DFT results

- disilicon dinitride oxide [Cmc21, No. 36], N–N complex (N_O–N_O): hybrid DFT (HSE06) pair binding energy (energy released on pairing) for N_O[+] + N_O[+] → (N_O–N_O)[2+] 2.13 eV, pair binding energy (energy released on pairing) for N_O[0] + N_O[+] → (N_O–N_O)[+] 2.18 eV, pair binding energy (energy released on pairing) for N_O[0] + N_O[0] → (N_O–N_O)[0] 0.68 eV, pair binding energy (energy released on pairing) for N_O[−] + N_O[−] → (N_O–N_O)[2−] -0.52 eV
- WMo2O6 [P42/mnm], (100) surface, ending in O over 2 O, from the bulk band edges: hybrid DFT (HSE06) CBM depth below vacuum 5.1 eV
- monoclinic ZrO2 [P21/c], Na on Zr's site: DD-RSH-CAM (remark: further charges may be stable) transition level ε(+/0) measured from the VBM 1.38 eV, transition level ε(+/0) measured down from the CBM 4.89 eV, transition level ε(0/3−) measured from the VBM 2.30 eV, transition level ε(0/3−) measured down from the CBM 3.97 eV
- hafnium vanadium telluride (HfVTe4) [P2/m, No. 10]: r2SCAN+rVV10 E_form -0.7 eV/atom
- intermetallic Y3Pd4(10-11) surface [R-3, No. 148], Pd termination above Y, Pd and Y and, on the other side, Pd termination above Y, Y, Pd and Pd: DFT (r2SCAN) average surface energy of the two slab faces 1.38 J m-2, azimuthally averaged mean surface stress (tensile > 0) 1.3 N/m
- MgCdSi2As4 [I-4], As vacancy: DD-RSH-CAM transition level ε(0/−) measured from the VBM 0.86 eV, transition level ε(0/−) measured down from the CBM 1.08 eV
- magnesium zinc selenide (MgZnSe2) [P-4m2, No. 115], Fe substituting for Mg (Fe_Mg): r2SCAN+rVV10 with HSE06 band edges transition level ε(+/0) measured from the VBM 1.06 eV, transition level ε(+/0) measured down from the CBM 1.88 eV, transition level ε(0/−) measured from the VBM 2.88 eV, transition level ε(0/−) measured down from the CBM 0.06 eV
- K2SeBr6 [P4/mnc], S on Br's site, site 4e at 0 0 0.24: r2SCAN+rVV10 with HSE06 band edges transition level ε(0/−) measured from the VBM 1.16 eV, transition level ε(0/−) measured down from the CBM 1.32 eV